Computed values

Task: estimate the PBEsol at r²SCAN's lattice result for a nearest-neighbor Mg_Si–Ga_Si pair in 4H-SiC (space group P63mc) (4H, q = -1, Cs symmetry) (remark: the ground state's spin is unsure).
Answer: mean distance from Mg to 4 C neighbours (for the defect's Mg) 2.095 Å